[r2SCAN] LiNbO3-type magnesium metatitanate, [11-20] axis strained uniaxially by -1%: unit-cell parameter a = 5.070 angstrom, cell parameter along the c axis = 13.77 angstrom, ρ = 3.932 g/cm^3, average nearest-neighbor distance = 1.884 angstrom, min. Mg–1NN distance = 2.032 angstrom, longest Mg–neighbour distance in the first coordination sphere = 2.142 angstrom; vs measured: MgTiO3 (LiNbO3-type, R3c): a = 5.077, c = 13.716 Å (quenched from 21 GPa and 1600 °C, measured at ambient pressure, powder X-ray diffraction); unstrained MgTiO3 (hexagonal, R-3): density 4 g/cm³ (approximate)
[HSE06] MgZn5CdO7 (Cm): unit-cell parameter a = 23.52 angstrom, cell parameter along the b axis = 3.272 angstrom, cell parameter along the c axis = 4.619 angstrom, ρ = 5.486 g/cm^3, average nearest-neighbor distance = 1.989 angstrom, lattice angle β of the conventional cell = 101.3 deg